[r2SCAN+rVV10] Mo(110)-supported Au5 cluster, lowest form found, unreacted with the surface (remark: this method missed its lab check): average adatom–adatom binding energy per atom of the cluster, isolated-adatom reference (positive = attractive) = 0.09 eV, energy per atom relative to the bulk metal = -0.41 eV, cohesive energy per atom of the adsorbed cluster, including its bonding to the surface, vs. free atoms (positive = bound) = 4.23 eV, energy to split into supported clusters of 3 and 2 atoms = 0.20 eV
[HSE06 (partly with r2SCAN force constants) + T-matrix and Boltzmann transport] periclase (MgO), Fe incorporated on the Mg sublattice, charge +1, 5 unpaired electrons, no free-carrier scattering (remark: the same calculation in r2SCAN missed its lab check on dopants that give free carriers; the defect's scattering is probably a little low; leaves out scattering by the defect's spin or reorientation): n_defect for a 10% reduction in κL at 300 K = 6e+19 per cm³
[r2SCAN+rVV10//rev-vdW-DF2] the reaction Ru(C2H5)Cp(CO)2* → Ru(CH3CH)Cp(CO)2* + H* on Ru(0001) precovered with 1.3 (Cp) per nm², 1.59 nm² cell (remark: the same calculation in rev-vdW-DF2 missed its lab check on clean surfaces' barriers): barrier height from the adsorbed reactant to the transition state = 0.26 eV, Ea,app (from the gas-phase reactant) = -2.97 eV, ETS(covered) − ETS(clean), both relative to the gas phase = 0.09 eV
[RPBE ΔSCF on r2SCAN+rVV10 geometries] bare, unpassivated (110) RuAl, surface Al atom (bonded to 6 Ru and 4 Al, and to Ru of the adsorbate; level with the adsorbate-free surface's top heavy atom; one of 2 alike) beside reacted (benzene)(1,3-cyclohexadiene)ruthenium (split into C12H13Ru (on Al and Ru) and H (on Ru)), coverage 1.00 per nm² (remark: its lab check passed, but had no case like this; its calibration, in a metal, may not carry over; other products may be lower): binding energy of the Al 2p3/2 photoemission line (zero at the Fermi level, calibrated using one measured line) = 72.00 eV
[r2SCAN ΔSCF on r2SCAN+rVV10 geometries] bare (010) surface of NiSi (space group Pnma, b < a and b < c), surface Si atom (bonded to 2 Ni and Si, and to 2 O of the adsorbate; 0.3 Å above the adsorbate-free surface's top heavy atom) beside reacted O3 (split into O (on Si) and 2 × O (on Ni and Si)), coverage 0.89 per nm² (remark: its lab check passed, but had no case like this; the thin slab distorts; the surface is metastable, as it has a lower form; other products may be lower): binding energy of the Si 2p3/2 photoemission line (zero at the Fermi level, calibrated using one measured line) = 100.69 eV, Si 2p3/2 binding energy shift relative to the substrate peak = 1.13 eV, Si 2p3/2 BE shift from the substrate line (initial-state part only) = 0.78 eV, Si 2p3/2 final-state shift vs. the substrate line = 0.35 eV
[r2SCAN on r2SCAN+rVV10 geometries] bare C54-TiSi2(001), F atom (bonded to Mo) of intact adsorbed MoF6, coverage 0.64 per nm² (remark: the thin slab distorts; the surface is metastable, as it has a lower form; partly dissociated, with a bond stretched by over 18%; at best metastable, as a reacted form is lower; a bond of the surface opens): ground-state partial charge on F from Bader analysis = -0.59 e, net Bader charge of the core-ionized fluorine atom, core-hole charge included = 0.03 e, number of electrons gained by the adsorbate on core-hole formation from Bader analysis, which overestimates the charge transfer = 0.78
[rev-vdW-DF2] Mo on Se's site beside a vacancy of Se across the layer in free-standing monolayer 2H-MoSe2 (remark: its spin or shape changed in this method; such values missed their lab check): transition level ε(−/2−) measured from the VBM = 2.08 eV, transition level ε(−/2−) measured down from the CBM = -0.59 eV, vacuum-aligned ε(-1/-2) = -3.45 eV
[PBEsol on HSE06 geometries] beta-Si3N4 (P63/m), B on Si's site next to C on N's site, charge +1, spin 1/2, on the N site with 3 Si at a mean 1.73 Å, about C1 symmetry, nucleus: N with 3 Si at 1.73 to 1.74 Å, 2.77 Å from the atom with the most spin: isotropic hyperfine parameter A_iso of ¹⁴N = 8.44 MHz, ¹⁴N dipolar HFCC A_dip (A∥ = A_iso + 2A_dip) = 2.70 MHz, e²Qq/h (¹⁴N) = -1.98 MHz, atomic spin population (Voronoi partitioning) = 0.052 electrons
[r2SCAN + transition-state theory with a kT/h prefactor] an O vacancy near the interface of amorphous Al2O3 on amorphous InGa3Zn2O8, 2.0 Å into the amorphous Al2O3 from interface 1, total charge +1, reaction: H in the O vacancy → the vacancy + H on a nearby anion (remark: one path at one site in one model; not checked against measurements): log10 of the forward rate constant (s⁻¹) from the ZPE-corrected barrier at 125 °C = -16.7, log10 of the forward rate constant (s⁻¹) from the ZPE-corrected barrier at 400 °C = -4.4
[ωB97X-D3(BJ)] gaseous AlCl3(NCMe)⁺, doublet, cation of: (acetonitrile)trichloroaluminium: most positive spin population of an individual chlorine atom from Hirshfeld analysis = 0.49, Hirshfeld spin population on the acetonitrile ligand = 0.00
[ωB97M-V//ωB97X-D3(BJ)] gas-phase dissociative ionization e⁻ + CF2=C=CF2 → C3F3 + F⁺ + 2 e⁻, parent molecule: tetrafluoroallene: thermochemical onset at 0 K = 22.57 eV
[r²SCAN] CsCl-type IrAl Σ17 (334)[1-10] STGB (remark: not checked against measurements): ideal work of separation = 3.48 J/m^2
[PBE0-D3(BJ)] gaseous Hf(NMe2)3(OCH2CF3): Hf-N internuclear separation (center-ligand) = 2.020 Å, Hf-O internuclear separation (center-ligand) = 1.960 Å, IAO net atomic charge on the central hafnium atom = 1.41 e, Q_Bader of the central Hf = 2.50 e
[vdW-DF2] trimethylchlorosilane (TMCS) adsorbed on clean Ta(110), coverage 0.81 per nm², reacted: split into SiC3H9 (on Ta) and Cl (on Ta), 1 Si-Cl bond opened (remark: the same calculation in r2SCAN+rVV10 missed its lab check; other products may be lower): adsorption energy of the reacted state relative to the gas-phase molecule (negative if exothermic) = -1.59 eV
[ωB97M-V//ωB97X-D3(BJ)] gas-phase dissociative electron attachment e⁻ + W(O)Me2 → W(O)Me + CH3⁻ (remark: not checked against measurements; a ground state's spin is unsure): thermochemical onset at 0 K = 3.26 eV
[B2GP-PLYP-D3(BJ)//ωB97X-D3(BJ)] gas-phase dissociative electron attachment e⁻ + ZrCl3(NEt2) → ZrCl2(NEt2)⁻ + Cl (remark: not checked against measurements): thermochemical onset at 0 K = 4.32 eV